Computed values

Mg2SnO4 (space group P4122)
functional: DD-r²SCANH with spin-orbit coupling
calculated band gap: 6.4 eV

interface of GaAs₀.₆₈₇₅Sb₀.₃₁₂₅ with AlAs₀.₆₈₇₅Sb₀.₃₁₂₅ on AlAs(001)
functional: HSE06+SOC
ΔEc (AlAs₀.₆₈₇₅Sb₀.₃₁₂₅ relative to GaAs₀.₆₈₇₅Sb₀.₃₁₂₅): -0.0175 eV
ΔEv (GaAs₀.₆₈₇₅Sb₀.₃₁₂₅ relative to AlAs₀.₆₈₇₅Sb₀.₃₁₂₅): 0.440 eV
calculated Eg(GaAs₀.₆₈₇₅Sb₀.₃₁₂₅): 0.900 eV
calculated Eg(AlAs₀.₆₈₇₅Sb₀.₃₁₂₅): 1.32 eV

interface between TaSi₂ and Si (001)
functional: r²SCAN with HSE06 band edges
Schottky barrier to the conduction band: 0.571 eV
Schottky barrier to the valence band: 0.548 eV
measured: TaSi2 on Si: Schottky barrier for electrons 600 meV (n-type), Schottky barrier for holes 0.52 eV (p-type)

RbBr (100) covered by TiN (100)
functional: r²SCAN+rVV10 with HSE06 band edges
remark: this method failed a lab check: a barrier's change between two metals on one substrate
Schottky barrier to the conduction band: 1.22 eV
Schottky barrier to the valence band: 4.14 eV